First-principles data

Crystal; System; Theory; Remark; Total reaction energy per atom removed [eV]
fluorinated monoclinic HfO2(-111), with 18.3 F per nm²; "reaction Hf* + 4 F* + 2 NH3(g) → Hf vacancy + HfF4(NH3)2(g) at a top Hf atom (originally bonded to 6 F; already out on the surface, 6.3 Å from its lattice site), in a rebuilt form of the surface, 1.31 nm² cell"; HSE06-D3(BJ)//r²SCAN+rVV10; "not checked against measurements; the surface has many rebuilt forms, and lower ones may exist; the surface is metastable, as it has a lower form"; 0.56
defective α-AlF3(01-12) surface with one AlF3 added as an ad-unit; reaction Al* + 3 F* + THF(g) → AlF3(THF)(g) at the added Al atom (originally bonded to 5 F), 1.92 nm² cell; rev-vdW-DF2//r²SCAN+rVV10; not checked against measurements; 1.25
ZnF2(110) with one added ZnF2 unit; reaction Zn* + 2 F* + 2 SiBr4(g) → ZnBr2(g) + 2 SiFBr3(g) at the added Zn atom (originally bonded to 5 F), 1.65 nm² cell; ωB97M-V//r²SCAN+rVV10; r2SCAN+rVV10 missed its lab check on which materials etch; -0.37